r²SCAN+rVV10 predicts that a slab model of the antipolar orthorhombic Pbca Hf<sub>0.5</sub>Zr<sub>0.5</sub>O<sub>2</sub> (100) surface (free-standing, 6 cation layers) ((hkl) in the 10.0 × 5.2 × 5.1 Å cell setting, Hf/Zr ordered in alternate planes, in-plane ε<sub>xx</sub> = ε<sub>yy</sub> = +1.5%, no adsorbates) (remark: not checked against measurements) has a mean bond length of O bound to 2 cations (at the surface) of 1.98 Å, a mean Bader charge of O bound to 2 cations (at the surface) of -1.22 e, a mean bond length of O bound to 4 cations (at the surface) of 2.24 Å and a mean Bader charge of O bound to 4 cations (at the surface) of -1.37 e.
r²SCAN+rVV10 gives a free-standing rutile (P42/mnm) TiO<sub>2</sub>(110) slab with 2 cation layers (no adsorbates) (remark: not checked against measurements) a mean bond length of O bound to 2 cations (at the surface) of 1.81 Å, a mean Bader charge of O bound to 2 cations (at the surface) of -1.02 e, a mean bond length of O bound to 3 cations (at the surface) of 1.98 Å and a mean Bader charge of O bound to 3 cations (at the surface) of -1.21 e.
r²SCAN+rVV10 predicts that a free-standing (110) slab of tetragonal (P42/nmc) HfO<sub>2</sub> with 6 cation layers (lattice allowed to relax in the film plane, symmetry kept fixed, areas evaluated as cut, nothing adsorbed, axes of the 3.6 × 3.6 × 5.2 Å cell) (remark: not checked against measurements; keeps its phase only while its symmetry is held) has a mean bond length of O bound to 2 cations (at the surface) of 2.02 Å, a mean Bader charge of O bound to 2 cations (at the surface) of -1.27 e, a mean bond length of O bound to 4 cations (at the surface) of 2.22 Å and a mean Bader charge of O bound to 4 cations (at the surface) of -1.33 e.
r²SCAN+rVV10 gives a slab model of the antipolar orthorhombic Pbca ZrO<sub>2</sub> (100) surface (free-standing, 6 cation layers) (top and bottom surfaces each with 1 additional O bonded as peroxide per 27 Å² in-plane cell, indices in the 10.1 × 5.3 × 5.1 Å basis) (remark: not checked against measurements) a mean bond length of O bound to 2 cations (at the surface) of 2.04 Å, a mean Bader charge of O bound to 2 cations (at the surface) of -1.25 e, a mean bond length of O bound to 3 cations (at the surface) of 2.12 Å, a mean Bader charge of O bound to 3 cations (at the surface) of -1.33 e, a mean bond length of O bound to 4 cations (at the surface) of 2.21 Å and a mean Bader charge of O bound to 4 cations (at the surface) of -1.35 e.